First-principles data

C5H3I2N [Fmm2], at 1 GPa
functional: PBEsol0
computed smallest direct gap: 5.066 eV

LiHgSeH [R-3m]
functional: r2SCAN+rVV10
computed smallest direct gap: 1.293 eV

HfSnS4 [P-3m1], on the lattice of HfTiS4
functional: HSE06+D3(BJ)
computed smallest direct gap: 2.142 eV

C28H16N2 [C2/c], at 6 GPa
functional: r2SCAN+D3(BJ)
computed smallest direct gap: 1.496 eV

POCl3 [Pmn21]
functional: r2SCAN+D4
computed smallest direct gap: 5.385 eV

C20H17N3O3 [P1]
functional: CAM-B3LYP
computed smallest direct gap: 6.960 eV

Pb4Sn3S7 [Imm2]
functional: PBE0
computed smallest direct gap: 0.795 eV

CBr4 [C2/c], at 8 GPa
functional: HSE06+D3
computed smallest direct gap: 3.842 eV

NbRuFeIn [F-43m]
functional: LAK
computed smallest direct gap: 0.593 eV

Ge3SeTe2 [Pmmn], +1.2% uniaxial strain along [100]
functional: DFT-HSE06
computed smallest direct gap: 0.731 eV

Cs2Li2HfS4 [C222]
functional: HLE17
computed smallest direct gap: 3.801 eV

K2SnCl4I2 [I4/mmm], on the lattice of Rb2SnCl4I2
functional: GW (G0W0 from r2SCAN)
computed smallest direct gap: 3.722 eV
median energy of the optical transitions: 10.34 eV